tetragonal CdK2SiTe4 [I-42m, No. 121], (110) plane strained biaxially by +1% by PET-MAD-S 1.6 (machine-learned potential) => energy difference ΔE with respect to the unstrained lattice 1.009 meV atom⁻¹, ⟨σ_∥⟩ (tension positive) 0.469 GPa
tetragonal Al4GaAs2Sb3 [I-4m2, No. 119] by DFT-PBEsol => volume per atom 27 A^3/atom